Simulation summary

Calculations on the band of the C-C stretch of CH2 bonded to C and Ru (mixed with the C-C stretch of CH3 bonded to C; one mode per cell) at the reacting site after the step Ru(dmbd)(CO)3 → Ru(dmbd)(CO)2* + CO* (dmbd = 2,3-dimethylbutadiene) on Al(111) with no preadsorbed species (A_cell = 1.1 nm²) with r²SCAN+rVV10 (remark: not checked against measurements; the product may have lower forms) yield an infrared band strength per cell for out-of-plane polarisation of 0.0 km/mol.

With GGA-PBEsol, we obtain for the band of the O-H stretch of OH bonded to two Al (the lower in wavenumber of 2 such; one mode per cell) at the reacting site before the step O-H* + SiPh(OMe)3 → O-SiPh(OMe)2* + MeOH on hydroxylated α-Al2O3(0001), with 15.3 bridging OH per nm² (1.4 nm² cell) (remark: not checked against measurements; rough, from few k-points) a total in-plane IR intensity per cell (both components added) of 27 km/mol.